DFT results

GGA-PBEsol gives TaCoAl (Imma) an elastic Debye temperature of 447.4 K.
GGA-PBEsol gives Cs₃RbSe₂ (P4̄m2) an elastic Debye temperature of 112.2 K.